We ran r²SCAN on Au on Si's site in 4H-SiC [P63mc] (4H polytype, charge -3, on the Si site with 4 C at 1.89 to 1.90 Å, atom: Si with 4 C at 1.79 to 1.91 Å, 3.1 Å from the defect) and found that its Bader charge of Si (ground state) is 2.74 e and its change in the Bader charge of Si (from the perfect crystal) is 0.01 e.